formula, symmetry, system, method, result
Zn2PBr, R3m, "sheet, 1 layer", PBE+D3(BJ), calculated lowest direct bandgap 0.395 eV
Pb2SSe, "P2/m, No. 10", "(110) surface plane, 11.0 Å film", DFT-PBEsol, conduction band minimum below the vacuum level 4.15 eV